DFT results

compound & space group & method & elastic Debye temperature [K] \\
\hline
VZr3N4 & Pmm2 & DFT-PBEsol & 658.3 \\